Computed values

Calculations on substitutional Si on the As site in AsSBr (space group P21/m) (site fraction 1/8) with rVV10 yield a cell spin magnetic moment of 1 Bohr magnetons and a largest atomic spin magnetic moment of 0.256 Bohr magnetons.
With r²SCAN+rVV10, we obtain for substitutional Se on the Cl site in SnCdSCl2 (space group Cmcm) (site fraction 1/12) a cell spin magnetic moment of 1 Bohr magnetons and a largest atomic spin magnetic moment of 0.245 Bohr magnetons.
Calculations on substitutional Cd on the Al site in AlRbC2O6 (space group R-3) (site fraction 1/4) with r²SCAN+rVV10 yield a cell spin magnetic moment of 1 Bohr magnetons and a largest atomic spin magnetic moment of 0.062 Bohr magnetons.
With r²SCAN, we obtain for substitutional Zn on the B site in AgBGeO4 (space group I-4) (site fraction 1/4) a cell spin magnetic moment of 1 Bohr magnetons and a largest atomic spin magnetic moment of 0.138 Bohr magnetons.